Computed values

- AlSb (F-43m) with Te on 1.56% of the Sb sites (2.7×10²⁰ cm⁻³), periodic array of neutral dopants, at the undoped r2SCAN+rVV10 lattice: DFT (r2SCAN) (remark: not checked against measurements) change in the Fermi level's height above the CBM on including SOC (rigid bands of the undoped host filled with as many electrons) -0.001 eV
- F-43m CdTe host with chlorine incorporated at 6.25% of the tellurium lattice positions (9.0×10²⁰ cm⁻³), periodically arranged neutral dopants, cell fixed to the undoped r2SCAN+rVV10 one: DFT (r2SCAN) (remark: not checked against measurements) change in the Fermi level's height above the CBM on including SOC (rigid bands of the undoped host filled with as many electrons) -0.003 eV
- F-43m AlSb host with zinc incorporated at 1.56% of the aluminum lattice positions (2.7×10²⁰ cm⁻³), periodically arranged neutral dopants, cell fixed to the undoped r2SCAN+rVV10 one: DFT (r2SCAN) (remark: not checked against measurements) change in Fermi level penetration into the valence band caused by the spin–orbit interaction (undoped host, rigid-band model, matched hole concentration) 0.101 eV
- wurtzite CdSe (P63mc) with Al on 2.78% of the Cd sites (4.9×10²⁰ cm⁻³), periodic array of neutral dopants, at the undoped r2SCAN+rVV10 lattice: DFT (r2SCAN) (remark: not checked against measurements) change in the Fermi level's height above the CBM on including SOC (rigid bands of the undoped host filled with as many electrons) 0.002 eV